DFT results

- monoclinic Co₂P₅O₁₆ (No. 13): r²SCAN+U shifted to the HSE06 gap direct-transition absorption coefficient α(589 nm) 14 per μm
- AuTiS2 (P63/mmc): r²SCAN shifted to the HSE06 gap direct-transition absorption coefficient α(589 nm) 17 per μm
- monoclinic calcium silver gallium fluoride CaAg₂GaF₈ (No. 10): r²SCAN shifted to the HSE06 gap direct-transition absorption coefficient α(589 nm) 0.063 per μm, ideal PCE at 0.5 μm absorber thickness (direct transitions only) 16.3 %
- Cs2Ag(CO3)2 (C2/m): r²SCAN shifted to the HSE06 gap direct-transition absorption coefficient α(589 nm) 43 per μm